Calculated properties

ordered Sn0.25Ge0.75S0.5Se0.5 in Pm (-0.8% (001) biaxial strain) was studied in rev-vdW-DF2, where its lattice constant a equals 4.414 Å, its lattice constant b equals 3.817 Å, its lattice constant c equals 10.96 Å, its density equals 5.026 g/cm³, its mean distance to the nearest neighbour equals 2.533 Å and its shortest distance from Sn to its first shell of neighbours equals 2.671 Å.
Within PBEsol, ordered Ba2Zr0.5Ti0.5SnO6 in I4/mmm is found to have a lattice constant a of 5.818 Å, a lattice constant c of 16.39 Å, a density of 6.690 g/cm³, a mean distance to the nearest neighbour of 2.201 Å, a shortest distance from Ti to its first shell of neighbours of 1.981 Å and a longest distance from Ti to its first shell of neighbours of 1.996 Å.